Ba3Be3AsP2H3 (space group R3)
functional: PBEsol
atomic volume: 17.0 Å^3/atom

Li2TlAsI6 (space group R-3), -1% uniaxial strain parallel to [0001]
functional: PBEsol
atomic volume: 35.6 Å^3/atom

K2SnWO6 (space group Fm-3m)
functional: PBEsol
atomic volume: 12.7 Å^3/atom

WSiO4 (space group I41md)
functional: HSE12s
atomic volume: 9.2 Å^3/atom

SrAlGaS2Se2 (space group Ama2)
functional: r²SCAN+D4
atomic volume: 25.0 Å^3/atom

strontium zinc oxysulfide (space group P63mc)
functional: PET-MAD-S 1.6 (machine-learned potential)
atomic volume: 19.1 Å^3/atom

Ag3PdNi (space group P2/m), external pressure of 8 GPa
functional: EAM (force field)
atomic volume: 14.7 Å^3/atom

Hg4CdS3Se2 (space group I4mm)
functional: MS0
atomic volume: 22.0 Å^3/atom

Cd3SeTe2 (space group Imm2)
functional: r2SCAN
atomic volume: 33.0 Å^3/atom

LaAlSeS (space group Pm)
functional: HISS
atomic volume: 23.6 Å^3/atom

PbTiSe3 (space group P-1)
functional: HSE06
atomic volume: 26.5 Å^3/atom

hafnium(IV) sulfide (space group C2/m)
functional: r²SCAN+D3(BJ)
atomic volume: 22.1 Å^3/atom

Cd5S4Se (space group R3m)
functional: PET-OMat-S (machine-learned potential)
atomic volume: 26.9 Å^3/atom

In2GaNSb2 (space group P3m1)
functional: PET-OMat-S (machine-learned potential)
atomic volume: 26.9 Å^3/atom

Pb2SnNbO6 (space group R3m)
functional: r²SCAN+rVV10
atomic volume: 13.8 Å^3/atom

CaRuO4F (space group C2/m)
functional: LDA
atomic volume: 15.8 Å^3/atom